DFT results

PET-OMat-S (machine-learned potential) predicts that Co3GaHf3In2Ni3 (space group Imm2, orthorhombic) has a Hill shear modulus of 54.57 GPa, a Hill Young's modulus EH of 145.8 GPa, a highest phonon frequency at q = 0 for the cell used in the calculation of 209.0 cm⁻¹, a ΔH_mix relative to HfCoNiIn (F-43m) and HfCoNiGa (F-43m) of 5.861 meV atom⁻¹, a polycrystalline Poisson's ratio ν (Hill average) of 0.336 and a longitudinal sound speed in the polycrystalline material of 4.468 km s⁻¹.

HSE06 predicts that O4PbZn2 (space group Cmmm, orthorhombic) has a volumetric mass density of 7.575 g/cm^3, a mean distance to the closest neighbouring atom of 1.982 Å, a unit cell dimension a of 5.889 Å, a length of lattice vector b of 8.959 Å, a cell length c of 3.340 Å and a mean bond length between the Pb site and its 6 nearest neighbours of 2.186 Å.

PBEsol predicts that AsNa2PZn2 (space group P-6m2, hexagonal) (remark: doubtful) has a mh* (harmonic average over directions) of 0.132 m₀.

r²SCAN+SOC gives AuSr2 (space group Fm-3m, cubic) (cell parameters taken from Ba2Au) a theoretical electronic band gap of 0.00 eV.

MACE-MPA-0 (machine-learned potential) gives D022 Al3Ta (space group I4/mmm, tetragonal) a lowest zone-centre optic mode frequency (negative when imaginary) of 176.0 cm⁻¹.

PBEsol predicts that B2Co2MnNi (space group Fmm2, orthorhombic) ([001], [100] shear strain component = +2.25%) has a lowest zone-centre optic mode frequency (negative when imaginary) of 119.6 cm⁻¹.

PET-MAD-S 1.6 (machine-learned potential) predicts that AlAs4In3 (space group Pm, monoclinic) has an atomic volume of 26.9 Å3/atom.

HISS+SOC predicts that BPt2 (space group P6_3/mmc, hexagonal) ((0001) biaxial strain, ε = +0.75%) has a theoretical electronic band gap of 0.00 eV.